Calculated properties

r2SCAN+rVV10 run on LiGa2AlTe3 (space group P2/c) finished: ΔEf = -0.56 eV per atom
r2SCAN+rVV10 run on Y4BiPdTe3 (space group R3m) finished: average volume per atom = 28.0 A^3/atom
Boltzmann equation in PET-MAD, on a structure that the potential relaxed and DFT didn't run on Cu3TaS4 (copper tantalum sulfide) (space group P-43m), temperature: 300 finished: coherence fraction κC/κL at 300 K (MLIP, BTE) = 2.62 %, relative contribution of four-phonon processes to the scattering of heat-carrying modes at 300 K, from the Boltzmann transport equation with a machine-learned potential = 14.2 %, Λ50 at 300 K (phonon BTE, MLIP) = 69.1 nm, BTE-calculated a-axis lattice thermal conductivity κL at T = 300 K using a machine learning potential (MLP) = 4.12 W m⁻¹ K⁻¹, κ_lat along the b axis at 300 K from the phonon Boltzmann equation with a machine-learned potential = 4.12 W m⁻¹ K⁻¹, MLIP-based BTE lattice thermal conductivity along c at 300 K = 4.12 W m⁻¹ K⁻¹
r²SCAN run on Ru2Al4Si (space group Pnma) finished: net magnetic moment μ = 0.00 Bohr magnetons per atom